Computed values

Mg-Ti-Ir-Al compound MgTiIrAl (No. 216), (110)-oriented surface, slab thickness = 17.5 Å
functional: DFT-LDA
vacuum work function: 4.3 eV

Ti2V2ZnAlC2 (No. 44)
functional: HSE06 hybrid DFT
density of states within about 0.4 eV of the Fermi energy: 0.351 states/eV per atom

scheelite-type strontium molybdate(VI), zinc replacing molybdenum, 1/8 substitution
functional: HSE06 hybrid DFT
remark: doubtful
calculated widest band gap in the vicinity of the Fermi level: 3.089 eV

ordered Mg0.5Zn0.5S0.75Se0.25 (No. 160)
functional: HSE06 hybrid DFT
calculated widest band gap in the vicinity of the Fermi level: 3.071 eV
calculated energy gap between occupied and unoccupied states: 3.071 eV

BaMg2PtAu (I4mm), (100) surface, 8.7 Å film
functional: vdW-DF3-opt1
calculated band gap Eg: 0.0 eV

Li2UN2 (lithium uranium nitride) (No. 164), neutral lithium vacancy, 30-atom supercell
functional: GGA-PBEsol
mean outward relaxation of the nearest neighbours around the defect: -0.072 Å
largest host-atom relaxation distance: 0.357 Å

BaSn5Te6 (barium tin telluride) (No. 12)
functional: r2SCAN meta-GGA
calculated widest band gap in the vicinity of the Fermi level: 0.670 eV
calculated energy gap between occupied and unoccupied states: 0.670 eV

ordered CsNa0.5Li1.5As (No. 6), potassium replacing sodium, 1/4 substitution
functional: mBEEF
remark: doubtful: it includes the strain energy of another functional's geometry
ΔE_sub: 0.5 eV

ordered Sc1.5Al1.5NO3 (No. 12)
functional: GGA-PBEsol
calculated widest band gap in the vicinity of the Fermi level: 2.875 eV
calculated energy gap between occupied and unoccupied states: 2.875 eV

Pt2PTe3 (No. 164)
functional: r2SCAN meta-GGA
calculated band gap Eg: 0.0 eV

CoRhNi4Si6 (cobalt rhodium nickel silicide) (No. 139)
functional: GGA-PBEsol
average volume per atom: 11 Å3/atom

Pd6Bi5AsSb2 (P1), close pair
functional: GGA-PBEsol
density of states within about 0.4 eV of the Fermi energy: 0.443 states/eV per atom